| Compound | Space group | Case | Theory | Remark | Result |
|---|---|---|---|---|---|
| CsCl-type MnNi | - | - | LDA | - | net moment 2.08 μB per atom |
| Sn₂ScKO₆ | P4/mmm, tetragonal | - | MACE-MPA-0+D3(BJ) (machine-learned potential) | - | volume 12.9 Å³ per atom |
| Al₅Cu₃Pt₂ | P4/mmm, tetragonal | +1.5% biaxial strain parallel to (001), zero out-of-plane strain | r2SCAN | doubtful | density of states within about 0.2 eV of the Fermi level 0.271 states/eV per atom |
| scandium arsenate | I-4, tetragonal | - | PBE | - | volume 23.1 Å³ per atom |
| Al₃GaAs₃Sb | Pmm2, orthorhombic | - | PBEsol+D3(BJ) | doubtful: it includes the strain energy of another functional's geometry | energy of formation -0.23 eV per atom |
| GaInS₂ | P-6m2, hexagonal | ε_biax = +2% in the (0001) plane | PBE+D3 | - | hole mass (harmonic mean over directions) 0.257 m_e |
| SiGe | P3m1, trigonal | at a pressure of 3 GPa | PBE | - | lattice constant a 3.913 Å; lattice constant c 12.84 Å; density 3.929 g/cm³; mean distance to the nearest neighbour 2.380 Å; shortest distance from Ge to its first shell of neighbours 2.397 Å; longest distance from Ge to its first shell of neighbours 2.468 Å |
| indium niobate | Cmmm, orthorhombic | - | PBE | - | energy of formation -2.20 eV per atom |
| SnCoLa₂O₆ | P4/mmm, tetragonal | - | PBEsol | - | volume 12.3 Å³ per atom |
| tetragonal strontium titanium oxide | - | uniaxial strain ε = +2% along [001] | rigid-ion Morse (force field) | doubtful: the result may have an error that comes from the set-up or the analysis | lowest optical phonon at the zone centre (negative if imaginary) 164.2 cm⁻¹ |
| Ta₂HfC₃ | Cmmm, orthorhombic | - | PBEsol | - | energy of formation -0.81 eV per atom |
| HfZrS4 | P21/m | - | vdW-DF-cx | - | volume 19.7 Å³ per atom |